Computed values

| formula | symmetry | functional | result |
|---|---|---|---|
| PtSi | C2/m | vdW-DF-cx | density of states within about 0.2 eV of the Fermi level 0.306 states/eV per atom; mean Fermi velocity 10.65 10⁵ m/s |
| Cd3Hg2S5 | R3m | DFT-PBEsol | volume 25 Å³/atom |